Task: estimate the SCAN result for ordered Al$_{0.6}$In$_{0.4}$P$_{0.8}$Sb$_{0.2}$ (P1, triclinic) (remark: doubtful: it includes the strain energy of another functional's geometry).
Answer: E$_{mix}$ (ref. In$_5$P$_4$Sb and Al$_5$P$_4$Sb, both I$\bar{4}$) 4.139 meV atom⁻¹